Formula & Space group & System & Method & Result \\
\hline
MgZn7Se8 & F-43m & - & ensemble Monte Carlo (on r2SCAN's valleys corrected by HSE06) & drop in electron drift velocity from its peak to its value at twice the peak field 32 %; maximum of the electron velocity–field curve 1.85 10⁷ cm/s; field required for 90% of maximum electron velocity 27 kV/cm; μe along the field (Monte Carlo) 790 cm2/V·s; threshold field Eth for peak electron velocity 34 kV/cm; average energy per electron in an electric field of 100 kV/cm 1.130 eV \\
Ba2Te7O16 & C2 & (20-1) face & r²SCAN & VBM depth below vacuum 6.18 eV \\